Calculated properties

LiC [Immm]
functional: PBEsol
remark: doubtful
d_max from Li to its first coordination shell: 2.551 Å